At the r2SCAN on HSE06 geometries level, Mn_Si in beta-silicon nitride (charge -2, spin 5/2, about Cs symmetry, nucleus: N with 3 Si at 1.73 to 1.76 Å, 3.05 Å from the atom with the most spin) (remark: in a test radical the isotropic part was over 25% off the all-electron value) shows an a_iso(¹⁴N) of 0.86 MHz and a ¹⁴N anisotropic hyperfine constant b (A∥ = a + 2b) of 0.33 MHz.

According to r2SCAN on HSE06 geometries, the N_O–Va_O pair in ZnO (zinc oxide) (charge 0, spin 1/2, about Cs symmetry, nucleus: N with 4 Zn at 1.87 to 1.96 Å, part of the defect, 4.55 Å from the atom with the most spin) (remark: this charge is never the stable one; in a test radical the isotropic part was over 25% off the all-electron value) has an a_iso(¹⁴N) of 10.9 MHz and a ¹⁴N anisotropic hyperfine constant b (A∥ = a + 2b) of 3.79 MHz.

According to r2SCAN on HSE06 geometries, Ga on N's site in wurtzite GaN (space group P63mc) (charge 0, spin 1, about C3v symmetry, nucleus: N with 4 Ga at 1.93 to 1.97 Å, 3.25 Å from the atom with the most spin, mean of 6 alike) (remark: in a test radical the isotropic part was over 25% off the all-electron value) has an a_iso(¹⁴N) of 11.4 MHz and a ¹⁴N anisotropic hyperfine constant b (A∥ = a + 2b) of 1.91 MHz.

At the DFT-HSE06 level, the B_Al–Va_Al pair in AlN (aluminum nitride) (charge 0, spin 3/2, about C1 symmetry, nucleus: N with 3 Al at 1.86 to 1.88 Å, 3.76 Å from the atom with the most spin) shows an a_iso(¹⁴N) of 10.3 MHz, a ¹⁴N anisotropic hyperfine constant b (A∥ = a + 2b) of 10.5 MHz, a ¹⁴N quadrupole coupling constant e²qQ/h of 4.58 MHz, an EFG asymmetry parameter η of 0.03, a N↑ − N↓ in the atom's Voronoi cell of 0.686 electrons and a N_s↑ − N_s↓ in the atom's PAW sphere of 0.019 electrons.